Calculated properties

- the reaction Ru(cod)(CO)3(g) + 4 N2H4(g) → Ru(s) + 8 HCN(g) + 3 CO(g) + 10 H2(g), cod: 1,5-cyclooctadiene: ωB97M(2) with measured sublimation enthalpies (remark: the same calculation in ωB97M-V missed its lab check) reaction enthalpy ΔH at T = 298 K 8.24 eV
- reaction MoO2(acac)2(g) + 2 Si2H6(g) → Mo(s) + 2 CH3CCC(CH3)O(g) + 4 SiO(g) + 7 H2(g), acac: acetylacetonate: ωB97M(2) with measured sublimation enthalpies (remark: the same calculation in ωB97M-V missed its lab check) reaction enthalpy ΔH at T = 298 K 8.24 eV
- reaction Rh(acac)3(g) + 69/2 H2O2(g) → Rh(s) + 15 CO2(g) + 45 H2O(g), acac: acetylacetonate: ωB97M-V with measured sublimation enthalpies (remark: this method missed its lab check) reaction enthalpy ΔH at T = 298 K -112.61 eV